Calculated properties

At the r2SCAN+rVV10 level, intermetallic Y7Bi4 in C2/m, no. 12 shows a NN Y–Bi separation of 3.07 Å.
According to r2SCAN meta-GGA, intermetallic Er3Pt4 in R-3, no. 148 has a NN Er–Pt separation of 2.82 Å and a minimum Pt–Pt interatomic distance of 2.83 Å.
According to r2SCAN+rVV10, Ba3GaS4Cl in Pnma, no. 62 has a NN Ga–S separation of 2.23 Å, a NN Ba–S separation of 3.03 Å and a NN Ba–Cl separation of 3.14 Å.
At the r2SCAN meta-GGA level, Ag2AlBS4 in I-4, no. 82 shows a NN B–S separation of 1.94 Å, a NN Al–S separation of 2.26 Å and a NN Ag–S separation of 2.52 Å.
According to r2SCAN meta-GGA, the lanthanum yttrium sulfide La5YS6 in C2/m, no. 12 has a NN Y–S separation of 2.81 Å and a NN La–S separation of 2.92 Å.
According to r2SCAN meta-GGA, intermetallic TaMoPt2 in I4/mmm, no. 139 has a minimum Pt–Pt interatomic distance of 2.76 Å and a NN Ta–Mo separation of 2.76 Å.
At the r2SCAN meta-GGA level, Sc2CrRu5B2 in P4/mbm shows a NN Ru–B separation of 2.20 Å, a NN Cr–Ru separation of 2.54 Å and a NN Sc–B separation of 2.65 Å.
At the r2SCAN meta-GGA level, intermetallic SrLaGa in Pnma, no. 62 shows a NN La–Ga separation of 3.10 Å and a NN Sr–Ga separation of 3.34 Å.
According to r2SCAN meta-GGA, Hf6NiSb2 in P-62m has a NN Hf–Ni separation of 2.58 Å and a NN Hf–Sb separation of 2.96 Å.
According to r2SCAN meta-GGA, MoO3 in Pm-3m has a NN Mo–O separation of 1.89 Å.
According to r2SCAN meta-GGA, MgRh2Ir in Imm2 has a NN Mg–Rh separation of 2.63 Å and a NN Rh–Ir separation of 2.67 Å.
According to r2SCAN+rVV10, the thallium yttrium actinium telluride Tl3Y2AcTe6 in C2/m, no. 12 has a NN Y–Te separation of 3.10 Å, a NN Ac–Te separation of 3.28 Å and a NN Tl–Te separation of 3.36 Å.